Calculated properties

When NbCrP in Pnma is calculated with LAK (remark: doubtful: it includes the strain energy of another functional's geometry), the enthalpy of formation is -0.7 eV atom⁻¹.
We ran DFT (PBE) on Nb2Co3Ag in R-3m and found that its enthalpy of formation is 0.2 eV atom⁻¹.
When BaPbFeBiO$_6$ in F-43m is calculated with DFT (PBE), the enthalpy of formation is -1.4 eV atom⁻¹.
When ordered Ge$_{0.5}$Si$_{2.5}$N$_4$ in Pm is calculated with DFT (LDA) (remark: doubtful: it includes the strain energy of another functional's geometry), the enthalpy of formation is -1.3 eV atom⁻¹.
When a sheet of TiMoS$_2$Se$_2$ is calculated with DFT (PBE), the enthalpy of formation is -0.9 eV atom⁻¹.
When MoReS$_4$ in P-6m2 is calculated with DFT (PBE) (remark: doubtful: it includes the strain energy of another functional's geometry), the enthalpy of formation is -0.6 eV atom⁻¹.
We ran DFT (LDA) on GaInO$_3$ in P6$_3$/mmc and found that its enthalpy of formation is -2.0 eV atom⁻¹.
When SiC (P63mc) is measured, the formation enthalpy is -65.2 kJ/mol (6H, 298 K). We ran vdW-DF-cx on 6H-SiC in P63mc (started as P63mc) (remark: doubtful: it includes the strain energy of another functional's geometry) and found that its enthalpy of formation is -0.2 eV atom⁻¹.
We ran DFT (PBEsol) on HgZn$_3$S$_2$Se$_2$ in Cm and found that its enthalpy of formation is -0.6 eV atom⁻¹.
When HgSnSTe in Amm2 is calculated with MS2 (remark: doubtful: it includes the strain energy of another functional's geometry), the enthalpy of formation is -0.2 eV atom⁻¹.
We ran DFT (r2SCAN) on ScLuO$_3$ in I4/mcm (remark: doubtful: it includes the strain energy of another functional's geometry) and found that its enthalpy of formation is -3.1 eV atom⁻¹.
We ran DFT (PBEsol) on Sn$_2$C in Imma and found that its enthalpy of formation is 0.6 eV atom⁻¹.
We ran r2SCAN+D3(BJ) on ordered GaP$_{0.4}$As$_{0.6}$ in Imm2 (remark: doubtful: it includes the strain energy of another functional's geometry) and found that its enthalpy of formation is -0.5 eV atom⁻¹.
In experiments on HfN (B1, Fm-3m), the formation enthalpy is -88.2 kcal/mol (298 K). When HfN in P6$_3$/mmc is calculated with DFT (LDA) (remark: doubtful: it includes the strain energy of another functional's geometry), the enthalpy of formation is -2.0 eV atom⁻¹.
We ran optB88-vdW on AsGaSe$_2$Te in R3m (remark: doubtful: it includes the strain energy of another functional's geometry) and found that its enthalpy of formation is -0.2 eV atom⁻¹.
When HfWTa$_2$Si$_4$ in Pm is calculated with BLYP (remark: doubtful: it includes the strain energy of another functional's geometry), the enthalpy of formation is -0.1 eV atom⁻¹.
We ran MACE-MPA-0 (machine-learned potential) on Ge$_2$ZrTiO$_6$ in R3m and found that its enthalpy of formation is -2.4 eV atom⁻¹.
We ran MACE-MPA-0 (machine-learned potential) on InGa$_2$As$_2$Sb in P3m1 and found that its enthalpy of formation is -0.2 eV atom⁻¹.
When GeSi2C2 in Imm2 is calculated with SevenNet-l3i5 (machine-learned potential) (remark: doubtful: it includes the strain energy of another functional's geometry), the enthalpy of formation is 0.5 eV atom⁻¹.
We ran DFT (LDA) on Pb$_2$SrCaTi$_4$O$_{12}$ in I4/mmm and found that its enthalpy of formation is -3.1 eV atom⁻¹.
We ran DFT (PBE) on SrSnO$_3$ in Imma and found that its enthalpy of formation is -2.2 eV atom⁻¹.
We ran PBE+D3(BJ) on Cs$_2$LiAlI$_6$ in P4/mmm (remark: doubtful: it includes the strain energy of another functional's geometry) and found that its enthalpy of formation is -1.4 eV atom⁻¹.
When Cd4SSeTe2 in R3m is calculated with PET-OMAD-S (machine-learned potential), the enthalpy of formation is -0.5 eV atom⁻¹.
When AuInSSe in Pmm2 is calculated with DFT (LDA) (remark: doubtful: it includes the strain energy of another functional's geometry), the enthalpy of formation is -0.1 eV atom⁻¹.